First-principles data

crystal; system; theory; remark; result
Zn migration along the fcc Ir Σ11 (113)[1-10] symmetric tilt GB; -; DFT (r2SCAN); this method missed its lab check; "substitutional Zn energy relative to the most stable Zn site there 0.00 eV; energy of the Zn_Ir–V_Ir pair relative to the most stable Zn state there 1.24 eV"
diffusion of Zn along the Rh(111)–α-quartz SiO2(0001) coincidence boundary, SiO2 being O-terminated; 13:4 surface unit cells, twist angle 13.9°, in-plane strain in SiO2 of -1.5% and -1.5%; DFT-PBEsol; "the same calculation in r2SCAN missed its lab check; an idealized interface"; "substitutional Zn energy relative to the most stable Zn site there 0.00 eV; energy of the Zn_Rh–V_Rh pair relative to the most stable Zn state there 0.32 eV; relative stability of the Zn interstitial/interstitialcy (energy above the lowest-energy Zn state there) 0.59 eV"